* La2NiSnN [P21/m]: DFT (r2SCAN) average QTAIM charge of La 1.60 e, average QTAIM charge of Ni -0.44 e, average QTAIM charge of Sn -1.09 e, average QTAIM charge of N -1.67 e
* Sc4GeSiN [Cmcm]: DFT (r2SCAN) average QTAIM charge of Sc 1.57 e, average QTAIM charge of Ge -2.14 e, average QTAIM charge of Si -2.20 e, average QTAIM charge of N -1.96 e
* AgTe [C2/m]: r²SCAN+rVV10 average QTAIM charge of Ag 0.13 e, average QTAIM charge of Te -0.13 e
* Ta3Co4B7 [Cmcm]: DFT (r2SCAN) average QTAIM charge of Ta 1.67 e, average QTAIM charge of Co -0.09 e, average QTAIM charge of B -0.67 e
* CaMnSiO4(OH) [P212121]: r²SCAN+U average QTAIM charge of Ca 1.64 e, average QTAIM charge of Mn 1.86 e, average QTAIM charge of H 0.67 e, average QTAIM charge of Si 3.31 e, average QTAIM charge of O -1.49 e
* C12H16Br2MnN8 [C2/c]: r²SCAN+rVV10 average QTAIM charge of Mn 1.46 e, average QTAIM charge of C 0.29 e, average QTAIM charge of N -0.84 e, average QTAIM charge of H 0.20 e, average QTAIM charge of Br -0.74 e
* CuCdBr4 [P21/c]: r²SCAN+U+rVV10 average QTAIM charge of Cu 0.82 e, average QTAIM charge of Cd 1.07 e, average QTAIM charge of Br -0.47 e
* WF6 [Pnma]: r²SCAN+rVV10 average QTAIM charge of W 3.51 e, average QTAIM charge of F -0.58 e
* Rh2ZnGa [P4/mmm]: DFT (r2SCAN) average QTAIM charge of Rh -0.57 e, average QTAIM charge of Zn 0.51 e, average QTAIM charge of Ga 0.64 e
* Cs2AuF6 [C2/m]: DFT (r2SCAN) average QTAIM charge of Cs 0.94 e, average QTAIM charge of Au 1.86 e, average QTAIM charge of F -0.62 e
* Zr3IrCu2Al3 [P-62m]: DFT (r2SCAN) average QTAIM charge of Zr 1.52 e, average QTAIM charge of Ir -4.14 e, average QTAIM charge of Cu -2.23 e, average QTAIM charge of Al 1.35 e
* Sc2WC3 [Pbam]: DFT (r2SCAN) average QTAIM charge of Sc 1.67 e, average QTAIM charge of W 1.33 e, average QTAIM charge of C -1.55 e